Computed values

* In$_2$O$_3$ (Ia-3) doped with antimony to 9.5×10²⁰ cm⁻³ (3.12% of the indium sites), periodic array of neutral dopants, site beside 6 O, at the undoped r2SCAN lattice, site symmetry -3: r²SCAN (remark: not checked against measurements; another form is close in energy, and other methods may prefer it) change from spin-orbit coupling in the Fermi level's depth in the band (undoped host with as many electrons in rigid bands) -0.002 eV
* 4H-SiC (P63mc) doped with 3.8×10²⁰ cm⁻³ As (0.781% of the C sublattice), periodic array of neutral dopants, site beside 4 Si (hexagonal), at the undoped r2SCAN lattice, site symmetry 3m: r²SCAN (remark: not checked against measurements; another form is close in energy, and other methods may prefer it) change from spin-orbit coupling in the Fermi level's depth in the band (undoped host with as many electrons in rigid bands) 0.000 eV
* 4H-SiC (P63mc) doped with 7.6×10²⁰ cm⁻³ N (1.56% of the C sublattice), periodic array of neutral dopants, site beside 4 Si (quasi-cubic), at the undoped r2SCAN lattice, site symmetry 3m: r²SCAN (remark: not checked against measurements; another form is close in energy, and other methods may prefer it) change from spin-orbit coupling in the Fermi level's depth in the band (undoped host with as many electrons in rigid bands) 0.000 eV
* P63mc phase of ZnO incorporating 2.6×10²¹ Zr atoms per cm³ in place of 6.25% of its Zn atoms, periodic array of neutral dopants, at the undoped r2SCAN lattice: r²SCAN (remark: not checked against measurements) change from spin-orbit coupling in the Fermi level's depth in the band (undoped host with as many electrons in rigid bands) 0.001 eV
* SiGe (F-43m) with Ga on 0.926% of the Si sites (2.2×10²⁰ cm⁻³), ordered alloy, periodic array of neutral dopants, at the undoped r2SCAN lattice: r²SCAN (remark: not checked against measurements) change from spin-orbit coupling in the Fermi level's depth in the band (undoped host with as many holes in rigid bands) 0.051 eV
* 2H-WS2 (P63/mmc) with P on 1% of the S sites (3.7×10²⁰ cm⁻³), bulk layered crystal, periodic array of neutral dopants, at the undoped r2SCAN+rVV10 lattice: r2SCAN on r2SCAN+rVV10 geometries (remark: not checked against measurements) change from spin-orbit coupling in the Fermi level's depth in the band (undoped host with as many holes in rigid bands) -0.001 eV
* β-Ga$_2$O$_3$ (space group C2/m) doped with 1.6×10²¹ cm⁻³ Ta (4.17% substitution on the Ga sublattice), periodic array of neutral dopants, site beside 6 O, at the undoped r2SCAN lattice: r²SCAN (remark: not checked against measurements) change from spin-orbit coupling in the Fermi level's depth in the band (undoped host with as many electrons in rigid bands) 0.000 eV
* Si-substituted beta-Ga$_2$O$_3$ (C2/m, Ga-site fraction 2.5%, dopant concentration 9.5×10²⁰ cm⁻³), periodic array of neutral dopants, site beside 4 O, at the undoped r2SCAN lattice: r²SCAN (remark: not checked against measurements) change from spin-orbit coupling in the Fermi level's depth in the band (undoped host with as many electrons in rigid bands) 0.000 eV